First-principles data

Compound & Symmetry & System & Functional & Remark & Result \\
\hline
trigonal CPbSiSn & P3m1, #156 & at the lattice parameters of GeSiCSn & DFT (LDA) & doubtful: the average over energy may be far from the value at the Fermi level itself, and can even change the other way & density of states within about 0.2 eV of the Fermi level 0.271 states/eV per atom \\
monoclinic Ge$_2$Ni$_2$PdPtSi$_2$ & Pm, #6 & at the lattice parameters of PtCoNi$_2$Ge$_2$Si$_2$ & DFT-PBEsol & - & density of states within about 0.2 eV of the Fermi level 0.233 states/eV per atom \\
WN & P63mc & -2.4% biaxial strain in the (0001) plane & DFT-PBE & - & density of states within about 0.2 eV of the Fermi level 0.639 states/eV per atom; mean Fermi velocity 4.146 10⁵ m/s; energy relative to the unstrained cell 20.44 meV/atom; mean in-plane stress, positive in tension -11.93 GPa \\
hexagonal Ga$_2$La & P6/mmm, #191 & - & DFT-PBE & - & density of states within about 0.2 eV of the Fermi level 0.540 states/eV per atom; mean Fermi velocity 4.695 10⁵ m/s \\
monoclinic AgAuIn$_4$Sn$_4$ & C2, #5 & - & DFT-PBE & - & density of states within about 0.2 eV of the Fermi level 0.434 states/eV per atom \\
rhombohedral CdS$_3$Sn & R32, #155 & applied [0001]–[11-20] shear of +3% & DFT (LDA) & doubtful: the k-mesh, or the interpolation on it, may be too coarse & density of states within about 0.2 eV of the Fermi level 0.024 states/eV per atom \\
Mo$_2$S$_3$Se$_3$Ti & - & 2D slab & DFT-PBEsol & - & density of states within about 0.2 eV of the Fermi level 0.384 states/eV per atom \\
TiPS3 & R-3 & -1% biaxial strain in the (0001) plane & DFT (LDA) & - & density of states within about 0.2 eV of the Fermi level 0.558 states/eV per atom; spin polarisation near the Fermi level 9.47 %; largest spin moment on one atom 0.287 μB \\
HfSe$_2$SnTe$_2$ & - & 2D slab & DFT-PBE & - & density of states within about 0.2 eV of the Fermi level 0.261 states/eV per atom \\
cubic HgSnZn$_2$ & F-43m, #216 & at the lattice parameters of HgZn$_2$Pb & DFT (LDA) & - & density of states within about 0.2 eV of the Fermi level 0.391 states/eV per atom; mean Fermi velocity 11.23 10⁵ m/s \\
rhombohedral AgAuIn & R3m, #160 & - & DFT-PBEsol & - & density of states within about 0.2 eV of the Fermi level 0.321 states/eV per atom \\
Sn2C3Si3 & Cm & +1.5% uniaxial strain along [001] & WC & - & density of states within about 0.2 eV of the Fermi level 0.160 states/eV per atom \\
trigonal TaTe$_4$Ti & P-3m1, #164 & -1.5% strain applied along the [11-20] axis & PBE+D3(BJ) & - & density of states within about 0.2 eV of the Fermi level 0.595 states/eV per atom; energy relative to the unstrained cell 1.787 meV/atom; uniaxial stress, positive in tension -1.402 GPa \\
rock-salt HfN & Fm-3m & - & optB88-vdW & - & density of states within about 0.2 eV of the Fermi level 0.300 states/eV per atom; mean Fermi velocity 11.08 10⁵ m/s \\
Hf2TiN3 & P-3m1 & -3% biaxial strain in the (0001) plane & WC & - & density of states within about 0.2 eV of the Fermi level 0.323 states/eV per atom \\
cubic C$_3$Sn$_5$ & P-43m, #215 & - & DFT-PBE & - & density of states within about 0.2 eV of the Fermi level 0.223 states/eV per atom \\
monoclinic Au$_4$Pd & C2/m, #12 & under biaxial strain of +3% in the (010) plane & DFT-PBEsol & doubtful: the k-mesh, or the interpolation on it, may be too coarse & density of states within about 0.2 eV of the Fermi level 0.336 states/eV per atom \\
GeSiCSn & R3m & - & DFT-PBEsol & - & density of states within about 0.2 eV of the Fermi level 0.048 states/eV per atom \\
rhombohedral Hg$_2$SSe & R-3m, #166 & - & WC & - & density of states within about 0.2 eV of the Fermi level 0.475 states/eV per atom; mean Fermi velocity 5.398 10⁵ m/s \\
monoclinic AgCoPdSn & Pm, #6 & - & vdW-DF-cx & - & density of states within about 0.2 eV of the Fermi level 0.930 states/eV per atom; spin polarisation near the Fermi level -56.60 %; largest spin moment on one atom 1.371 μB \\
hexagonal CoMoW$_6$ & P-6m2, #187 & - & vdW-DF-cx & - & density of states within about 0.2 eV of the Fermi level 1.280 states/eV per atom; spin polarisation near the Fermi level -9.04 %; largest spin moment on one atom 0.331 μB \\
monoclinic Ge$_2$Pt$_5$RuSi & Pm, #6 & under biaxial strain of +2% in the (100) plane & DFT-PBE & - & density of states within about 0.2 eV of the Fermi level 0.505 states/eV per atom; energy relative to the unstrained cell 3.850 meV/atom; mean in-plane stress, positive in tension 2.119 GPa \\
rutile NbO$_2$ & P4$_2$/mnm, #136 & - & DFT-r2SCAN & - & density of states within about 0.2 eV of the Fermi level 0.465 states/eV per atom \\
tetragonal Mo$_2$N$_5$Ti$_3$ & I4/mmm, #139 & - & DFT (LDA) & - & density of states within about 0.2 eV of the Fermi level 0.527 states/eV per atom \\
trigonal C$_2$N$_2$NbTa$_3$ & P3m1, #156 & - & DFT-PBE & - & density of states within about 0.2 eV of the Fermi level 0.593 states/eV per atom \\
Nb3Cr3C4 & P4mm & at 2.5 GPa & DFT-r2SCAN & - & density of states within about 0.2 eV of the Fermi level 0.528 states/eV per atom; spin polarisation near the Fermi level 37.35 %; largest spin moment on one atom 3.118 μB \\
tetragonal CoCuNi & I4mm, #107 & under biaxial strain of -1% in the (100) plane & DFT-PBEsol & - & density of states within about 0.2 eV of the Fermi level 0.883 states/eV per atom; mean Fermi velocity 3.170 10⁵ m/s; spin polarisation near the Fermi level -64.66 %; largest spin moment on one atom 1.611 μB; energy relative to the unstrained cell 2.797 meV/atom; mean in-plane stress, positive in tension -4.093 GPa \\
tetragonal AlCuNiRh & P4mm, #99 & - & DFT-PBEsol & - & density of states within about 0.2 eV of the Fermi level 0.728 states/eV per atom \\
monoclinic C$_5$Nb$_2$Ta$_3$ & C2/m, #12 & under biaxial strain of -2.4% in the (010) plane & AM05 & - & density of states within about 0.2 eV of the Fermi level 0.313 states/eV per atom \\
trigonal Hg$_3$Rb$_5$ & P3m1, #156 & at the lattice parameters of Rb$_5$Ag$_3$ & DFT-PBEsol & - & density of states within about 0.2 eV of the Fermi level 0.619 states/eV per atom \\
hexagonal Ru$_3$Si$_2$Th & P6/mmm, #191 & biaxially strained by +3% in the (11-20) plane, cell otherwise fixed & AM05 & - & density of states within about 0.2 eV of the Fermi level 0.736 states/eV per atom \\
monoclinic Sc$_2$SeTe$_2$ & Cm, #8 & - & DFT (LDA) & doubtful & density of states within about 0.2 eV of the Fermi level 0.242 states/eV per atom \\